First-principles data

According to r2SCAN+U, MnGeO3 [Pmma] has an effective mass of electrons of 0.35 m₀.
According to DFT-r2SCAN, FePt2 [I4/mmm] has a principal EFG component Vzz at the Pt site of 7.69 ×10²¹ V/m² and a ηQ(Pt) of 0.00.
According to DFT-r2SCAN, rhombohedral MnTeO₂ [R3̄m] has a θCW of 4.4 K.
At the DFT-r2SCAN level, tetragonal U₂N₂Te [I4/mmm] shows a net magnetization of 0.48 T and an electron spin polarisation at εF of 100 %.
At the DD-RSH-CAM level, a native Lu interstitial in rhombohedral Lu₆WO₁₂ [R3̄] (remark: further charges may be stable) shows an ε(+2/+1) − Ev of 3.93 eV and an Ec − ε(+2/+1) of 1.64 eV.
According to r2SCAN with HSE06 band edges, Nb replacing Th in tetragonal thorium oxyselenide [P4/nmm] has an ε(+1/0) − Ev of 0.50 eV and an Ec − ε(0/-1) of 0.28 eV.
According to r2SCAN+U, triclinic EuCoF₆ [P1̄] has an effective electron mass at 2° to the [11̄1̄] direction of 26 m₀.
At the DFT-r2SCAN level, Ba8PdPt2Au [P2/m] shows a principal EFG component Vzz at the Au site of 11.8 ×10²¹ V/m², a ηQ(Au) of 0.19, an unsigned quadrupole coupling constant (QCC) of Au of 156 MHz and a frequency of the uppermost Au NQR line of 78.2 MHz.
At the r2SCAN with HSE06 band edges level, Tm replacing Bi in monoclinic Bi₂PdZrO₆ [C2] (in the growth that favours it most) shows a defect formation energy at mid-gap of 0.42 eV.
At the r2SCAN+rVV10 level, monoclinic CaIrCl₆ [C2/m] shows an Ir-projected spin moment magnitude from a calculation with spin-orbit coupling of 0.28 Bohr magnetons.
According to r2SCAN with spin–orbit coupling, monoclinic Na₂MnZr₂S₆ [C2/m] has a Mn orbital moment for magnetization along [0.57 1 0.04] of 0.004 Bohr magnetons and a Mn orbital moment for magnetization along [1 −0.15 0.60] of 0.005 Bohr magnetons.
According to r2SCAN+rVV10, monoclinic RbTlOsCl₆ [C2] has an effective mass of electrons along the crystallographic c axis of 4.1 m₀ and a conduction-band effective mass along b of 26 m₀.